First-principles data

Compound & Symmetry & Case & Functional & WF [eV] \\
\hline
Tb2ZrAl9 & P4/mmm & (112) surface & DFT (r2SCAN) & 3.98 \\